| Formula | Space group | System | Functional | Energy difference ΔE with respect to the unstrained lattice [meV per atom] | Average in-plane stress (tensile positive) [GPa] |
|---|---|---|---|---|---|
| S3 Se1 Sn2 | P3m1 | -1% biaxial strain in the (0001) plane | PBEsol+D3(BJ) | 2.319 | -1.597 |